According to HSE12, PtNiV$_{10}$ [P$\bar{1}$, #2] (remark: doubtful: the cell and its end members may not have kept one structure) has an excess enthalpy over a mechanical mixture of C2/m V$_5$Pt and C2/m V$_5$Ni of -1.389 meV atom⁻¹.